Computed values

HgAl2O4 (space group Fd-3m) / HSE06 / total magnetic moment per atom: 0.00 μ_B/atom
RbHTeO3 (space group P1, triclinic) / PBE0 / total magnetic moment per atom: 0.00 μ_B/atom
3R-Ta2CS2 (space group R-3m) / r²SCAN+rVV10 / total magnetic moment per atom: 0.00 μ_B/atom
Sc5Tl3 (space group P63/mcm) / r2SCAN / total magnetic moment per atom: 0.00 μ_B/atom